Computed values

| formula | system | functional | remark | log10 of the high-pressure-limit rate constant (cm³ molecule⁻¹ s⁻¹) at 100 °C | log10 of the high-pressure-limit rate constant (cm³ molecule⁻¹ s⁻¹) at 200 °C | log10 of the high-pressure-limit rate constant (cm³ molecule⁻¹ s⁻¹) at 300 °C | log10 of the high-pressure-limit rate constant (cm³ molecule⁻¹ s⁻¹) at 400 °C |
|---|---|---|---|---|---|---|---|
| gas-phase abstraction Ni(dmap)2 + CH$_{3}$ → Ni(CH$_{3}$N(CH$_{3}$)CH$_{2}$C(CH$_{3}$)O)(dmap) + CH$_{4}$ | dmap: 1-dimethylamino-2-propoxide | transition-state theory with Eckart tunneling on r²SCAN-D4//ωB97X-D3(BJ) | not checked against measurements | -13.3 | -13.1 | -13.0 | -12.9 |